Q: What does PBEsol (partly with r2SCAN force constants) + T-matrix and Boltzmann transport give for a Ga_C center in 3C-silicon carbide (defect charge +2, spin moment 3 μ_B, concentration 1·10²⁰ cm⁻³, neglecting scattering by free electrons and holes) (remark: the same calculation in r2SCAN missed its lab check on dopants that give free carriers; the defect's scattering is probably a little low; leaves out scattering by the defect's spin or reorientation; from a small supercell, whose images affect the defect strongly)?
A: The mean phonon-defect scattering rate (2 THz) is 0.92 ns⁻¹, the mean phonon-defect scattering rate (3 THz) is 16 ns⁻¹, the mean phonon-defect scattering rate (4 THz) is 570 ns⁻¹, the mean phonon-defect scattering rate (6 THz) is 55 ns⁻¹, the mean phonon-defect scattering rate (8 THz) is 130 ns⁻¹ and the mean phonon-defect scattering rate (12 THz) is 150 ns⁻¹.

Task: estimate the HSE06 (partly with r2SCAN force constants) + T-matrix and Boltzmann transport result for a Cu_In center in bixbyite indium oxide (In site symmetry S6, defect charge 0, 2 unpaired e⁻, N_def = 1e20 cm^-3) (remark: the same calculation in r2SCAN missed its lab check; leaves out scattering by the defect's spin or reorientation).
Answer: mean phonon-defect scattering rate (0.5 THz) 0.0090 ns⁻¹, mean phonon-defect scattering rate (1 THz) 0.13 ns⁻¹, mean phonon-defect scattering rate (1.5 THz) 0.59 ns⁻¹, mean phonon-defect scattering rate (2 THz) 1.8 ns⁻¹, mean phonon-defect scattering rate (3 THz) 20 ns⁻¹ and mean phonon-defect scattering rate (4 THz) 31 ns⁻¹

Q: What does PBEsol (partly with r2SCAN force constants) + T-matrix and Boltzmann transport give for a Mo_Ga center in gallium phosphide (GaP) (defect charge +1, spin moment 2 μ_B, concentration 1·10²⁰ cm⁻³, neglecting scattering by free electrons and holes) (remark: the same calculation in r2SCAN missed its lab check on dopants that give free carriers; the defect's scattering is probably a little low; leaves out scattering by the defect's spin or reorientation; from a small supercell, whose images affect the defect strongly)?
A: The mean phonon-defect scattering rate (0.5 THz) is 0.011 ns⁻¹, the mean phonon-defect scattering rate (1 THz) is 0.21 ns⁻¹, the mean phonon-defect scattering rate (1.5 THz) is 1.5 ns⁻¹, the mean phonon-defect scattering rate (2 THz) is 8.6 ns⁻¹ and the mean phonon-defect scattering rate (3 THz) is 42 ns⁻¹.

Q: What does HSE06 (partly with r2SCAN force constants) + T-matrix and Boltzmann transport give for a Hf_Al center in aluminum nitride (AlN) (+1 charge state, 1 × 10²⁰ defects per cm³, excluding phonon scattering by free carriers) (remark: the same calculation in r2SCAN missed its lab check on dopants that give free carriers; the defect's scattering is probably a little low)?
A: The mean phonon-defect scattering rate (2 THz) is 10 ns⁻¹, the mean phonon-defect scattering rate (3 THz) is 370 ns⁻¹, the mean phonon-defect scattering rate (4 THz) is 420 ns⁻¹, the mean phonon-defect scattering rate (6 THz) is 95 ns⁻¹, the mean phonon-defect scattering rate (8 THz) is 80 ns⁻¹ and the mean phonon-defect scattering rate (12 THz) is 75 ns⁻¹.

Task: estimate the PBEsol (partly with r2SCAN force constants) + T-matrix and Boltzmann transport result for a Ge_P center in indium phosphide (InP) (-1 charge state, 1 × 10²⁰ defects per cm³, excluding phonon scattering by free carriers) (remark: the same calculation in r2SCAN missed its lab check on dopants that give free carriers; the defect's scattering is probably a little low).
Answer: mean phonon-defect scattering rate (0.5 THz) 0.020 ns⁻¹, mean phonon-defect scattering rate (1 THz) 0.69 ns⁻¹, mean phonon-defect scattering rate (1.5 THz) 36 ns⁻¹, mean phonon-defect scattering rate (2 THz) 37 ns⁻¹ and mean phonon-defect scattering rate (3 THz) 1.7 ns⁻¹

Task: estimate the PBEsol (partly with r2SCAN force constants) + T-matrix and Boltzmann transport result for an As_i center in α-alumina (+3 charge state, 1 × 10²⁰ defects per cm³, excluding phonon scattering by free carriers) (remark: the same calculation in r2SCAN missed its lab check on dopants that give free carriers; the defect's scattering is probably a little low).
Answer: mean phonon-defect scattering rate (2 THz) 2.3 ns⁻¹, mean phonon-defect scattering rate (3 THz) 15 ns⁻¹, mean phonon-defect scattering rate (4 THz) 96 ns⁻¹, mean phonon-defect scattering rate (6 THz) 370 ns⁻¹, mean phonon-defect scattering rate (8 THz) 310 ns⁻¹ and mean phonon-defect scattering rate (12 THz) 280 ns⁻¹

Task: estimate the HSE06 (partly with r2SCAN force constants) + T-matrix and Boltzmann transport result for a Fe_Zn center in indium gallium zinc oxide (ZnInGaO4) in R3m, No. 160 (ordered cell, 1 × 10²⁰ defects per cm³, each with charge +2 and 4 unpaired electrons, no phonon scattering by free carriers) (remark: the same calculation in r2SCAN missed its lab check on dopants that give free carriers; the defect's scattering is probably a little low; leaves out scattering by the defect's spin or reorientation; the real, disordered material conducts heat much less well).
Answer: mean phonon-defect scattering rate (0.5 THz) 0.033 ns⁻¹, mean phonon-defect scattering rate (1 THz) 0.48 ns⁻¹, mean phonon-defect scattering rate (1.5 THz) 2.8 ns⁻¹, mean phonon-defect scattering rate (2 THz) 16 ns⁻¹, mean phonon-defect scattering rate (3 THz) 61 ns⁻¹ and mean phonon-defect scattering rate (4 THz) 61 ns⁻¹

Task: estimate the PBEsol (partly with r2SCAN force constants) + T-matrix and Boltzmann transport result for a P_N center in indium nitride (InN) (defect conc. 1E20/cm³, charge 0) (remark: the same calculation in r2SCAN missed its lab check; the host's gap nearly or wholly closes in this functional).
Answer: mean phonon-defect scattering rate (0.5 THz) 0.013 ns⁻¹, mean phonon-defect scattering rate (1 THz) 0.33 ns⁻¹, mean phonon-defect scattering rate (1.5 THz) 4.0 ns⁻¹, mean phonon-defect scattering rate (2 THz) 56 ns⁻¹, mean phonon-defect scattering rate (3 THz) 45 ns⁻¹ and mean phonon-defect scattering rate (4 THz) 33 ns⁻¹

Task: estimate the r2SCAN + T-matrix and Boltzmann transport result for a F_O center in monoclinic gallium oxide (O position with three nearest neighbors, two of them octahedral Ga, defect charge +1, 1E20 defects/cc, scattering by mobile carriers not included) (remark: this method missed its lab check on dopants that give free carriers; the defect's scattering is probably a little low; the longest shear waves are probably too slow).
Answer: mean phonon-defect scattering rate (1 THz) 0.074 ns⁻¹

Task: estimate the HSE06 (partly with r2SCAN force constants) + T-matrix and Boltzmann transport result for Zr on Hf's site in monoclinic HfO2 in P21/c (neutral, 1e20 defects/cm³) (remark: the same calculation in r2SCAN missed its lab check; the host's anharmonic force constants fit less well than usual).
Answer: mean phonon-defect scattering rate (1.5 THz) 0.26 ns⁻¹, mean phonon-defect scattering rate (2 THz) 0.86 ns⁻¹, mean phonon-defect scattering rate (3 THz) 5.9 ns⁻¹, mean phonon-defect scattering rate (4 THz) 23 ns⁻¹, mean phonon-defect scattering rate (6 THz) 36 ns⁻¹ and mean phonon-defect scattering rate (8 THz) 49 ns⁻¹

Q: What does HSE06 (partly with r2SCAN force constants) + T-matrix and Boltzmann transport give for a Sr_Ga center in gallium nitride (GaN) (-1 charge state, 1 × 10²⁰ defects per cm³, excluding phonon scattering by free carriers) (remark: the same calculation in r2SCAN missed its lab check on dopants that give free carriers; the defect's scattering is probably a little low; from a small supercell, whose images affect the defect strongly)?
A: The mean phonon-defect scattering rate (1 THz) is 0.30 ns⁻¹, the mean phonon-defect scattering rate (1.5 THz) is 2.0 ns⁻¹, the mean phonon-defect scattering rate (2 THz) is 11 ns⁻¹, the mean phonon-defect scattering rate (3 THz) is 250 ns⁻¹, the mean phonon-defect scattering rate (4 THz) is 70 ns⁻¹ and the mean phonon-defect scattering rate (6 THz) is 45 ns⁻¹.

Task: estimate the r2SCAN + T-matrix and Boltzmann transport result for Al on Si's site in zinc-blende GeSi in F-43m (ordered model, charge -1, no free-carrier scattering, 1e20 defects/cm³) (remark: this method missed its lab check on dopants that give free carriers; the change in the bonds probably reaches beyond the atoms calculated; the real, disordered material conducts heat much less well).
Answer: mean phonon-defect scattering rate (0.5 THz) 0.0026 ns⁻¹, mean phonon-defect scattering rate (1 THz) 0.044 ns⁻¹, mean phonon-defect scattering rate (1.5 THz) 0.26 ns⁻¹, mean phonon-defect scattering rate (2 THz) 1.3 ns⁻¹, mean phonon-defect scattering rate (3 THz) 28 ns⁻¹ and mean phonon-defect scattering rate (4 THz) 19 ns⁻¹